{"compound": "NaBBr4", "space_group": "Cmcm", "method": "rev-vdW-DF2", "heat of formation [eV atom⁻¹]": -0.80}
{"compound": "lutetium copper sulfide Lu2CuS4", "space_group": "Fd-3m", "method": "DFT (r2SCAN)", "heat of formation [eV atom⁻¹]": -1.64}
{"compound": "Ba-Pt-Cd compound BaPt2Cd2", "space_group": "I4/mmm", "method": "DFT (PBEsol)", "heat of formation [eV atom⁻¹]": -0.52}
{"compound": "LiI·H2O", "space_group": "Pmma", "measured": "LiI(H2O) (phase not stated): formation enthalpy -141.4 kcal/mol (single crystal)", "method": "r2SCAN+D4", "heat of formation [eV atom⁻¹]": -1.23}
{"compound": "Na3(BF4)F2", "space_group": "P21/m", "method": "r2SCAN+rVV10", "heat of formation [eV atom⁻¹]": -3.07}
{"compound": "barium magnesium telluride BaMg3Te", "space_group": "P-6m2", "method": "DFT (PBEsol)", "heat of formation [eV atom⁻¹]": -0.36}
{"compound": "rhodium iridium hydride Rh2IrH", "space_group": "P-3m1", "method": "DFT (r2SCAN)", "heat of formation [eV atom⁻¹]": 0.04}
{"compound": "YZnSi", "space_group": "P63/mmc", "method": "r2SCAN+rVV10", "heat of formation [eV atom⁻¹]": -0.73}
{"compound": "SnGeI4", "space_group": "P2/m", "method": "vdW-DF-cx", "heat of formation [eV atom⁻¹]": -0.41}
{"compound": "Cs-Pb compound Cs2Pb3", "space_group": "R-3", "method": "r2SCAN+rVV10", "heat of formation [eV atom⁻¹]": -0.28}
{"compound": "Cs3H(SH)2", "space_group": "C2", "method": "DFT (r2SCAN)", "heat of formation [eV atom⁻¹]": -0.74}
{"compound": "BaZnSb2", "space_group": "P4/nmm", "method": "r2SCAN+rVV10", "heat of formation [eV atom⁻¹]": -0.75}